Simulation summary

- CoFeB [P4/mbm, no. 127]: r2SCAN meta-GGA formation enthalpy -0.2 eV per atom
- AgCuGa2Te2Se2 [C2]: r²SCAN+rVV10 formation enthalpy -0.4 eV per atom
- Pt₂Te₃ [P6₃/mmc, no. 194]: DFT-LDA formation enthalpy -0.3 eV per atom
- Ga₂AuLiTe₄ [I4̄, no. 82]: r²SCAN+rVV10 formation enthalpy -0.5 eV per atom